Simulation summary

GaSe in P-6m2, neutral Ga_{Se} (site 1 of 2), calculated in a cell of 32 atoms; PBE+D3(BJ) (remark: doubtful: the moment doesn't fit the electron count, so bands are partly filled on this k-mesh); total spin magnetic moment of the cell: 0.555 μ_B; highest spin moment of any atom: 0.083 μ_B
ZrW2 in Fd-3m; r2SCAN; electronic DOS in a window of about ±0.4 eV centered on the Fermi energy: 0.441 states/eV per atom